DFT results

rev-vdW-DF2 run on otherwise hydrogen-terminated Si(110) surface, band of the bend of SiH bonded to three Si (6 modes per cell) at the reacting site before the step SiH2Cl* → SiH* + HCl(g) (at two bonded surface atoms (Si-SiH2Cl and Si-H)), A_cell = 1.3 nm² finished: ω_harm (intensity-weighted mean) = 608 cm^-1
r2SCAN+rVV10 run on α-cristobalite SiO2(101) with 4.9 single silanols per nm², band of the bend of OH bonded to Si (mixed with the motion of the slab's own bonds; one mode per cell) at the reacting site before the step O-MoCl4* + H2O → O-MoCl3(OH)* + HCl (earlier: MoCl5 binds at O-H and loses Cl as HCl), 1.6 nm² cell (remark: such values missed their lab check in r2SCAN+rVV10) finished: ν̃_harm = 986 cm^-1